Calculated properties

Crystal; Symmetry; Case; Theory; Remark; Result
amorphous Ga-Zn mixed oxide with a molar Ga-to-Zn ratio of 1:2; -; O atom (bonded to 2 Ga and 1 Zn at 1.83 to 1.93 Å) (the lower in coupling of 2 such), defect-free, quenched sample 3; r²SCAN; "such values missed their lab check; a learned potential made the glass"; "quadrupole coupling C_Q of ¹⁷O 4.69 MHz; field-gradient asymmetry η 0.26"
thermal ALD of NiSi on Ni/Si-terminated NiSi(010) (axes b < a < c) from NiCp2, then SiH4, then H2; -; doses: 10 Pa for 2 s then 100 Pa for 10 s then 100 Pa for 10 s, with 5 s purges; a mean-field microkinetic model on r²SCAN+rVV10//rev-vdW-DF2 (worse than guessing on published processes); "this model missed its lab check; growth from the precursor alone may be false; the model has no sink for the precursor's carbon, so any that stays limits growth; self-limited growth, off the film's composition, with solid SiC favoured"; "net Ni growth per cycle (400 °C) 1.9 atoms/nm²; net Si growth per cycle (400 °C) 3.9 atoms/nm²"
(2×1)-reconstructed Si0.5Ge0.5(100) surface with each dimer atom terminated by one fluorine atom; -; "etch step (*Si)GeF3 + *Ge-F → *Si + *Ge + GeF4(g) (GeF4 leaving, with a neighbour's F; once the site has reacted with 2 F2), at the Ge that starts bonded to F at 1.70, F at 1.76, F at 1.76, F at 2.27 and Si at 2.37 Å, whose 2.37 Å bond breaks, 1.22 nm² cell"; rev-vdW-DF2//r²SCAN+rVV10; "r2SCAN+rVV10 missed its lab check on barriers; a higher saddle may lie on the way; one random arrangement of the alloy; the saddle covers only a later part of the step"; "activation barrier 1.43 eV; overall barrier (largest rise from any state to a later one, desorption included) 1.43 eV"
GaP (gallium phosphide); F-43m; interstitial copper at the 30° Shockley partial with an phosphorus core, Burgers vector 1/6⟨112⟩, line along ⟨110⟩, glide plane (111), core structure: glide set, with its core atoms paired along the line, one defect per 15.4 Å of line; dielectric-dependent r²SCAN hybrid on r²SCAN geometries; "the same calculation in r2SCAN missed its lab check in Si; includes the potential of a charged line, which depends on the cell"; binding energy to the dislocation (positive if they attract, Fermi level at mid-gap, charge -1 at the core and +1 in the bulk) 1.64 eV
α-cristobalite SiO2(101) surface with 4.9 single silanol groups per nm²; -; "Sb atom (in HIOSb; bonded to O and I, and to O of the surface) of the adsorbed product of the step O-SbI2* + H2O → O-SbI(OH)* + HI (earlier: SbI3 binds at O-H and loses I as HI), coverage 0.61 per nm²"; r²SCAN+rVV10; the product may have lower forms; "bond length Sb-O 1.95 Å; bond length Sb-I 2.78 Å; bond length Sb-O (to the surface) 1.94 Å; height above the adsorbate-free surface's top heavy atom 1.5 Å"
GaSb (gallium antimonide); F-43m; tellurium on the antimony sublattice at the Ga-core 30° Shockley partial dislocation, Burgers vector 1/6⟨112⟩, line along ⟨110⟩, glide plane (111), core structure: glide set, with its core atoms paired along the line, one defect per 17.3 Å of line; dielectric-dependent r²SCAN hybrid on r²SCAN geometries; "the same calculation in r2SCAN missed its lab check in Si; includes the potential of a charged line, which depends on the cell; an electronic state is unsure"; binding energy to the dislocation (positive if they attract, charge +1) 0.31 eV
Ga on As's site near the interface of Al2O3 on cation-terminated In0.5Ga0.5As(001); -; 4.7 Å into the In0.5Ga0.5As from interface 2, the lower cation-terminated (001) face of In0.5Ga0.5As against Al2O3, at a site bonded to 2 Ga + 2 In; r²SCAN; "one site in one model; not converged with the cell's size; the same calculation in HSE06 missed its lab check"; transition level above valence band of In0.5Ga0.5As (0/-1) 0.15 eV
a free-standing (210) film of 8 cation layers cut from antipolar orthorhombic (Pbca) Hf0.5Zr0.5O2; -; indexed on a 10.0 × 5.2 × 5.1 Å cell, Hf and Zr in alternate planes, with 3 H2O taken up on each face per 73 Å² cell; r²SCAN+rVV10; "not checked against measurements; sensitive to the arrangement of H"; change from the bulk in the spacing between cation layers 7 and 8 (counted from the face with the higher vacuum level) -2.9 %
Ta2C (tantalum hemicarbide); P-3m1; Cl at a vacancy trap on the C sublattice; r²SCAN; "not checked against measurements; the lowest interstitial has a host atom off its site, which may take a high barrier to reach; in the undisturbed crystal it would dissolve less, bind to vacancies more strongly and perhaps move faster"; "log10 of the vacancies per host atom needed to trap half of the Cl (100 °C) -48.2; log10 of the vacancies per host atom needed to trap half of the Cl (400 °C) -26.4; log10 of the vacancies per host atom needed to trap half of the Cl (800 °C) -16.2"
bixbyite yttrium oxide; -; complex of N substituting for O and Al substituting for Y (N_O–Al_Y), charge 0, spin 1/2, on the Y site with 6 O at a mean 2.28 Å, about C1 symmetry, nucleus: Al with 3 O at 1.84 to 1.88 Å and 1 N at 1.95 Å, part of the defect, 1.95 Å from the atom with the most spin; HSE; the isotropic part lacks core polarization; "principal ²⁷Al hyperfine value (smallest in size) -34.2 MHz; principal ²⁷Al hyperfine value (middle in size) -35.1 MHz; principal ²⁷Al hyperfine value (largest in size) -36.7 MHz"
amorphous In-Ga mixed oxide with a molar In-to-Ga ratio of 1:1; -; "Ga atom (bonded to 4 O; 3.03 Å from the defect) at an O vacancy (charge +2; the missing O was bonded to 1 In and 3 Ga; nearest metals Ga at 2.2 Å, Ga at 2.3 Å, Ga at 2.3 Å, In at 2.7 Å and Ga at 3.0 Å)"; LAK on r²SCAN geometries; "such values missed their lab check; a learned potential made the glass"; quadrupole coupling C_Q of ⁷¹Ga -13.1 MHz
2H-molybdenum disulfide; P63/mmc; complex of a S-site vacancy and W substituting for Mo (V_S–W_Mo), 2H polytype, at the measured lattice, charge 0, atom: W with 5 S at 2.36 to 2.39 Å, part of the defect; r²SCAN; -; Bader charge of W (ground state) 1.18 e
splitting of Al(CH3)3Cl* into co-products Al(CH3)2Cl* and CH3* on the (100) face of rhodium; -; -; r²SCAN+rVV10//rev-vdW-DF2; this method puts whole depositions too far uphill; reaction energy (each species adsorbed separately) -1.68 eV
β-gallium oxide; -; complex of Mg substituting for Ga and Ca substituting for Ga (Mg_Ga–Ca_Ga), in its lowest form at each charge; HSEsol; "the pair may not be bound; not checked against measurements"; "transition level above valence band (-1/-2) 1.08 eV; pressure coefficient of the transition level's height above the valence band (-1/-2) -2 meV/GPa; pressure coefficient of the transition level's depth below the conduction band (-1/-2) 46 meV/GPa"
aqueous Si–O cleavage intermediate of Si(OH)2F-OSi(OH)3 (cluster model for SiO2) with F⁻ as the attacking species; -; "no further explicit waters, etchant at 1 mol/L, associative path; at this point: adduct"; B3LYP-D4/C-PCM; -; Si-O distance (bond to the leaving group) 1.669 Å
B at the coincidence interface of Ru(0001) with Ti(0001); -; one solute atom per 1.01 nm², matched at 16:13 surface cells, rotated by 13.9°, Ti strained by 2.2% and 2.2%; r²SCAN; "not checked against measurements; an idealized interface, with no sites tried inside the Ti; the conductor would break within itself first"; free-surface segregation energy from an interstitial site in bulk Ru (negative if bound) (solute on the Ru fracture surface) -1.26 eV